Simulation summary

trigonal ScGaAl2N4 (P3m1, no. 156), P3m1 ordering, 30% unlike pairs by PBEsol -> E_f -1.30 eV atom⁻¹
trigonal TiSSe (P3m1, no. 156) by PBE+D3(BJ) -> E_f -1.26 eV atom⁻¹
orthorhombic PtAl7 (Pmmm, no. 47) by MACE-MPA-0 (machine-learned potential) -> E_f -0.22 eV atom⁻¹
cubic magnesium phosphide (Mg3P2) (Pn-3m, no. 224) by PBEsol -> E_f -0.47 eV atom⁻¹; vs observed: Mg3P2 (Ia-3): formation enthalpy = -464.42 kJ/mol, or -0.96269 eV/atom (298 K)
In5SbSe9, 2D slab by LAK (remark: doubtful: it includes the strain energy of another functional's geometry) -> E_f -0.54 eV atom⁻¹
rhombohedral GeScSbSe4 (R3m, no. 160) by vdW-DF-C09 -> E_f -0.50 eV atom⁻¹
trigonal TiSi7C8 (P3m1, no. 156) by r2SCAN -> E_f -0.32 eV atom⁻¹
tetragonal GeBiInTe4 (I-4m2, no. 119) by PBEsol -> E_f -0.07 eV atom⁻¹